{"formula": "Al3HTe4", "sg": "No. 8", "case": "spin polarisation off", "xc": "HSE06 hybrid DFT", "formation energy [eV/atom]": -0.47}
{"formula": "CCr2Ge MAX phase", "sg": "No. 194", "xc": "DFT (PBE)", "formation energy [eV/atom]": -0.09}